formula & case & theory & remark & maximum I-Si bond length within the adsorbate [Å] & Si-H bond length of the adsorbed species [Å] \\
\hline
SiH₂I₂ on Si-terminated C54 TiSi₂(111) with a preadsorbed bromine density of 8.8 × 10¹⁴ atoms/cm² & supercell area of 1.36 nm² & rev-vdW-DF2 & the surface itself rearranges; the layer rearranges into a lower form than its reference; the layer has a lower arrangement that the search missed; the search may have missed a lower arrangement of the layer; may include a further rebuilding of the surface; the layer is metastable & 2.46 & 1.49 \\